Compound  Symmetry  Functional  Result
La4NBrCl4  C2/m, monoclinic  r2SCAN+rVV10  absorption of a small sphere in water (400 to 700 nm) 25 μm²/μm³; absorption of a small sphere in water (700 to 1350 nm) 7.7 μm²/μm³
CsRb2CdH5  I4/mcm, tetragonal  HSE  calculated band gap 3.78 eV